Calculations on rhombohedral yttrium gallium nitride (YGaN$_2$) [R$\bar{3}$m] with PET-MAD-S 1.6 (machine-learned potential) (remark: without LO-TO splitting) yield a highest-frequency Γ mode without LO–TO splitting of 625 cm^-1. With r²SCAN, we obtain for trigonal gallium aluminum nitride (Ga$_5$AlN$_6$) [P3m1] ((10$\bar{1}$0)-plane biaxial strain: -3.6%) an energy relative to the unstrained structure of 38.74 meV per atom and a mean biaxial stress (tension positive) of -15.83 GPa. Calculations on tetragonal lead hafnium titanium oxide (Pb$_2$HfTiO$_6$) [P4/mmm] with PBE (remark: doubtful: it includes the strain energy of another functional's geometry) yield a formation energy from the elements of -2.5 eV atom⁻¹. Calculations on a sheet of SnO with HSE06 yield a calculated band-gap energy of 3.2 eV. Calculations on monoclinic hafnium titanium iridium silicide (Hf$_2$TiIrSi$_4$) [Pm] (uniaxial strain ∥ [010]: -2.25%) with PBEsol yield an electronic density of states near the Fermi level (within about 0.2 eV) of 0.414 states/eV per atom, an energy relative to the unstrained structure of 3.951 meV per atom and an applied uniaxial stress (σ > 0 for tension) of -3.603 GPa. Calculations on InGaPAs [R3m] (-0.75% biaxial strain in the (0001) plane) with PBE (remark: doubtful: the gap is so narrow that the bands may be crossed or inverted) yield a calculated lowest direct bandgap of 0.116 eV. Calculations on tetragonal Ca$_2$Pb$_3$Sn$_3$ intermetallic [P$\bar{4}$m2] (+1.5% biaxial strain in (001), no Poisson relaxation) with r²SCAN+rVV10 (remark: doubtful) yield an electronic density of states near the Fermi level (within about 0.2 eV) of 0.404 states/eV per atom. Calculations on monoclinic manganous bromide (MnBr$_2$) [C2/m] ((001)-plane biaxial strain: +1.6%) with LDA (remark: doubtful) yield a m$_e$* of 2.05 m₀.